Computed values

DFT-r2SCAN run on coesite (silicon(IV) oxide) finished: average Bader volume of Si = 2.7 Å3, average Bader volume of O = 15.8 Å3
DFT-r2SCAN run on V2CsTeO8 (space group P-3) finished: intraband plasma frequency = 1.08 eV, rms electron group velocity at EF = 1.52 ×10⁵ m/s, ρλ = 66.4 ×10⁻¹⁶ Ω m², lowest free-carrier plasma energy = 0.05 eV, maximum plasma frequency = 1.32 eV, best-axis ρλ = 44.3 ×10⁻¹⁶ Ω m²